Within r2SCAN+rVV10//rev-vdW-DF2, HCOOH* dissociation to HCOO* + H* on CO/Mo(110) with 10.7 CO species/nm² (periodic surface cell of 1.12 square nanometres) (remark: the same calculation in rev-vdW-DF2 missed its lab check on clean surfaces' barriers; any barrier to entering the layer is left out) is found to have an E_TS − E(gas-phase reactant) of -0.14 eV.